Calculated properties

[r2SCAN+rVV10] individual Mg atom on the (110) surface of Ta, non-reacted adsorption configuration (remark: this method missed its lab check): E_bind vs. free atom (> 0 if bound) = 2.36 eV
[r2SCAN+rVV10] Sb/wurtzite ZnO(101̄0) (single adatom, bare surface), non-reacted adsorption configuration (remark: this method missed its lab check): E_bind vs. free atom (> 0 if bound) = 1.81 eV
[RPBE] single Sn adatom on Mo(110)-(2×1)-O with 0.5 ML of O in threefold hollow sites, non-reacted adsorption configuration (remark: the same calculation in r2SCAN+rVV10 missed its lab check): E_bind vs. free atom (> 0 if bound) = 2.81 eV
[HSE06+D3(BJ)//r2SCAN+rVV10] single Re atom adsorbed on bare Ge(100) in the p(2×2) asymmetric-dimer reconstruction, incl. any reaction with the surface (remark: the same calculation in r2SCAN+rVV10 missed its lab check; an atom lies within the surface; it reacts with the surface, and a lower structure may well be missing): E_bind vs. free atom (> 0 if bound) = 5.72 eV
[HSE06+D3(BJ)//r2SCAN+rVV10] single In adatom on α-cristobalite SiO2(101) with 2.4 OSiMe3 and 2.4 OH per nm², non-reacted adsorption configuration (remark: the same calculation in r2SCAN+rVV10 missed its lab check; an atom lies within the surface): E_bind vs. free atom (> 0 if bound) = 0.83 eV
[GGA-PBEsol] isolated Ni adatom on H-terminated 4H-SiC(0001) (one H per topmost Si), incl. any reaction with the surface (remark: the same calculation in r2SCAN+rVV10 missed its lab check; it reacts with the surface, and a lower structure may well be missing): E_bind vs. free atom (> 0 if bound) = 3.98 eV
[r2SCAN+rVV10] a single Pd adatom on TiN(111), with a full layer of F in the places of the next N, unreacted with the surface (remark: this method missed its lab check; an idealized termination): E_bind vs. free atom (> 0 if bound) = 1.11 eV
[rev-vdW-DF2] single Sb atom adsorbed on clean InP(110), non-reacted adsorption configuration (remark: the same calculation in r2SCAN+rVV10 missed its lab check): E_bind vs. free atom (> 0 if bound) = 2.18 eV
[rev-vdW-DF2] single In adatom on bare rutile TiO2(110), non-reacted adsorption configuration (remark: the same calculation in r2SCAN+rVV10 missed its lab check; depends on the slab's thickness): E_bind vs. free atom (> 0 if bound) = 2.68 eV
[rev-vdW-DF2] isolated Ru adatom on clean m-WO₃(001), non-reacted adsorption configuration (remark: the same calculation in r2SCAN+rVV10 missed its lab check): E_bind vs. free atom (> 0 if bound) = 3.60 eV
[rev-vdW-DF2] individual magnesium adatom on the surface of monolayer 1T-SnS₂, incl. any reaction with the surface (remark: the same calculation in r2SCAN+rVV10 missed its lab check; it reacts with the surface, and a lower structure may well be missing): E_bind vs. free atom (> 0 if bound) = 2.22 eV
[GGA-PBEsol] individual palladium adatom on the surface of monolayer 1T-PtSe₂, non-reacted adsorption configuration (remark: the same calculation in r2SCAN+rVV10 missed its lab check): E_bind vs. free atom (> 0 if bound) = 2.84 eV
[r2SCAN+rVV10] isolated Re adatom on clean, distorted cubic TaN(100), non-reacted adsorption configuration (remark: this method missed its lab check; rests on an intact structure that is metastable against reacting with the surface; the slab's magnetism may be an artefact; a soft, vacancy-free slab, unlike the real crystal): E_bind vs. free atom (> 0 if bound) = 4.25 eV
[rev-vdW-DF2] individual Nb adatom on the (2×1) reconstruction of Si(100) with all dimer atoms singly H-terminated, incl. any reaction with the surface (remark: the same calculation in r2SCAN+rVV10 missed its lab check; an atom lies within the surface; it reacts with the surface, and a lower structure may well be missing; the program warned about an electronic state): E_bind vs. free atom (> 0 if bound) = 4.62 eV
[RPBE] a single Mg adatom on Cu(100), unreacted with the surface (remark: the same calculation in r2SCAN+rVV10 missed its lab check): E_bind vs. free atom (> 0 if bound) = 1.34 eV